orthorhombic Co₃MoW₂ (Pmm2), +2.4% equibiaxial strain in (010), other strain components zero / r²SCAN (remark: doubtful) / ΔE vs. the undeformed cell: 26.67 meV per atom
Na5InF8 (I-4) / PET-MAD-S 1.6 (machine-learned potential) / heat of formation: -2.93 eV atom⁻¹
η-trimanganese dinitride, spin-restricted / OFR2 / N(E) within ~0.4 eV of EF: 1.646 states/eV per atom
tetragonal CuKCs₄O₂Te (P4/mmm) / SevenNet-l3i5 (machine-learned potential) / shear modulus (VRH average): 7.10 GPa / isotropic Young's modulus in the Voigt–Reuss–Hill (VRH) scheme: 18.70 GPa / elastic modulus C11: 30.56 GPa / elastic modulus C12: 8.23 GPa / elastic modulus C13: 10.01 GPa / elastic modulus C33: 35.83 GPa
LiHg2TlSe4 (I-42m) / SevenNet-0+D3(BJ) (machine-learned potential) (remark: without LO-TO splitting) / highest optical phonon frequency at Γ: 334 cm⁻¹
Mn2CoGe (P4/mmm), +3% biaxial strain in the (001) plane, other dimensions held / HSE12 (remark: doubtful: it relaxed to a cell whose proportions differ from the given one's by over 8%) / calculated VBM–CBM gap: 0.00 eV
monoclinic Sn₂Zn₂As₃P (C2) / LC-ωPBE / calculated minimum direct band gap: 5.562 eV
orthorhombic Ag₂PbGeO₄ (I222), pressure: 4 GPa / HSE06 / calculated minimum direct band gap: 2.568 eV / direction-averaged hole mass mh (harmonic mean): 0.847 m₀